Calculated properties

gaseous ZrCl2(OiPr)⁺, singlet, cation of: dichloro(isopropoxo)zirconium / ωB97X-D3(BJ) / ZPE correction 2.764 eV